Calculated properties

1. low-density amorphous InGaZnO4 (5.24 g/cm³), Ga atom (neighbours O at 1.92, 1.94 and 1.96 Å; nearest metal Zn at 3.09 Å; 1.81 Å from the defect) with the most spin in its sphere at an O vacancy holding one H (charge 0; as H on metal; the missing O was bonded to 2 Ga and 1 Zn; nearest metals Ga at 1.8 Å, Ga at 2.0 Å, Zn at 2.3 Å, In at 3.4 Å and In at 3.9 Å): LAK on r2SCAN geometries (remark: not checked against measurements; a learned potential made the glass; it may ionize in a larger cell; the isotropic part lacks core polarization; this form is never the stable one in HSE06) ⁶⁹Ga isotropic hyperfine coupling constant 4316 MHz, principal value of A(⁶⁹Ga) with the smallest magnitude 4243 MHz, principal ⁶⁹Ga HFCC (middle in magnitude) 4246 MHz, principal ⁶⁹Ga HFCC (largest in magnitude) 4458 MHz
2. amorphous gallium-zinc oxide (2:1 Ga:Zn), Ga atom (neighbours O at 1.82, 1.83, 1.84 and 1.90 Å; nearest metal Ga at 3.05 Å; 4.78 Å from the defect) at an O vacancy holding one H (charge 0; as H on metal; the missing O was bonded to 3 Ga; nearest metals Ga at 1.6 Å, Ga at 1.9 Å, Ga at 2.1 Å, Ga at 3.6 Å and Ga at 3.6 Å): DFT (r2SCAN) (remark: not checked against measurements; a learned potential made the glass; this method's Ga and In couplings were 30 to 70% too small in two measured radicals; the isotropic part lacks core polarization; this form is never the stable one in HSE06) ⁶⁹Ga isotropic hyperfine coupling constant 71.1 MHz, principal value of A(⁶⁹Ga) with the smallest magnitude 69.1 MHz, principal ⁶⁹Ga HFCC (middle in magnitude) 69.3 MHz, principal ⁶⁹Ga HFCC (largest in magnitude) 75.0 MHz
3. amorphous Ga2O3, Ga atom (neighbours O at 1.85, 1.88, 1.91, 1.95 and 2.03 Å; nearest metal Ga at 2.85 Å; 5.25 Å from the defect) at an O vacancy holding one H (charge 0; as H on metal; the missing O was bonded to 3 Ga; nearest metals Ga at 1.8 Å, Ga at 2.2 Å, Ga at 2.2 Å, Ga at 3.0 Å and Ga at 3.2 Å): HSE06 on r2SCAN geometries (remark: not checked against measurements; a learned potential made the glass; this method's Ga and In couplings were 30 to 70% too small in two measured radicals; the isotropic part lacks core polarization; this form is never the stable one in HSE06) ⁶⁹Ga isotropic hyperfine coupling constant 52.5 MHz, principal value of A(⁶⁹Ga) with the smallest magnitude 50.6 MHz, principal ⁶⁹Ga HFCC (middle in magnitude) 50.7 MHz, principal ⁶⁹Ga HFCC (largest in magnitude) 56.1 MHz
4. amorphous Ga-Zn oxide (Ga:Zn = 1:1), Ga atom (neighbours O at 1.84, 1.84 and 1.88 Å; nearest metal Zn at 2.80 Å; 4.36 Å from the defect) with the most spin in its sphere at an O vacancy holding one H (charge 0; as H on metal; the missing O was bonded to 1 Ga and 3 Zn; nearest metals Zn at 1.7 Å, Zn at 2.0 Å, Ga at 2.2 Å, Zn at 2.3 Å and Ga at 3.3 Å): HSE06 on r2SCAN geometries (remark: not checked against measurements; a learned potential made the glass; this method's Ga and In couplings were 30 to 70% too small in two measured radicals; the isotropic part lacks core polarization; this form is never the stable one in HSE06) ⁶⁹Ga isotropic hyperfine coupling constant 2104 MHz, principal value of A(⁶⁹Ga) with the smallest magnitude 2024 MHz, principal ⁶⁹Ga HFCC (middle in magnitude) 2026 MHz, principal ⁶⁹Ga HFCC (largest in magnitude) 2262 MHz
5. amorphous indium-gallium oxide (1:5 In:Ga), metal with the most spin at an O vacancy (charge +1): DFT (r2SCAN) (remark: not checked against measurements; a learned potential made the glass; this method's Ga and In couplings were 30 to 70% too small in two measured radicals; the isotropic part lacks core polarization; such forms are almost never the stable ones; some sites may ionize in a larger cell; some sites aren't minima in HSE06) isotropic ⁶⁹Ga hyperfine coupling (mean over 21 sites where that is Ga) 2085 MHz, isotropic ⁶⁹Ga hyperfine coupling (lowest of 21 sites where that is Ga) 1089 MHz, isotropic ⁶⁹Ga hyperfine coupling (highest of 21 sites where that is Ga) 3987 MHz, scatter (1σ) of the isotropic ⁶⁹Ga hyperfine coupling (over 21 sites where that is Ga) 805 MHz, isotropic ⁶⁹Ga hyperfine coupling (mean over the 18 sites where it's bonded to 3 O) 2158 MHz, isotropic ⁶⁹Ga hyperfine coupling (mean over the 3 sites where it's bonded to 4 O) 1645 MHz
6. a-InGaZnO (In:Ga:Zn = 1:4:1), Ga atom (neighbours O at 1.83, 1.85, 1.85 and 1.86 Å; nearest metal Ga at 3.12 Å; 4.41 Å from the defect) at an O vacancy (charge +1; the missing O was bonded to 1 In and 2 Ga; nearest metals Ga at 1.7 Å, Ga at 2.2 Å, In at 2.5 Å, Ga at 3.1 Å and Ga at 3.4 Å): LAK on r2SCAN geometries (remark: not checked against measurements; a learned potential made the glass; the isotropic part lacks core polarization; this form is never the stable one in HSE06) ⁶⁹Ga isotropic hyperfine coupling constant 48.9 MHz, principal value of A(⁶⁹Ga) with the smallest magnitude 45.6 MHz, principal ⁶⁹Ga HFCC (middle in magnitude) 46.0 MHz, principal ⁶⁹Ga HFCC (largest in magnitude) 55.1 MHz
7. amorphous Ga-Zn oxide (Ga:Zn = 5:1), Ga atom (neighbours O at 1.82, 1.83, 1.84 and 1.87 Å; nearest metal Ga at 3.08 Å; 4.81 Å from the defect) at an O vacancy (charge +1; the missing O was bonded to 2 Ga and 1 Zn; nearest metals Ga at 1.8 Å, Zn at 2.0 Å, Ga at 2.7 Å, Ga at 3.2 Å and Ga at 3.7 Å): HSE06 on r2SCAN geometries (remark: not checked against measurements; a learned potential made the glass; this method's Ga and In couplings were 30 to 70% too small in two measured radicals; the isotropic part lacks core polarization; this form is never the stable one in HSE06) ⁶⁹Ga isotropic hyperfine coupling constant 54.5 MHz, principal value of A(⁶⁹Ga) with the smallest magnitude 52.5 MHz, principal ⁶⁹Ga HFCC (middle in magnitude) 53.0 MHz, principal ⁶⁹Ga HFCC (largest in magnitude) 58.0 MHz